Simulation summary

triclinic HfZrTiTeS₅ in P1 | HSEsol+SOC | calculated E_gap 0.8 eV
orthorhombic CN in Pnnm, biaxially strained by +1% in the (010) plane | hybrid DFT (HSE06) | calculated E_gap 5.2 eV
Al2BP2As in I-4m2, +1% uniaxial strain along [100] | M08-SO | calculated E_gap 3.6 eV
orthorhombic tantalum tungsten molybdenum phosphide (Ta₂WMoP₄) in Amm2 | LAK | calculated E_gap 0.0 eV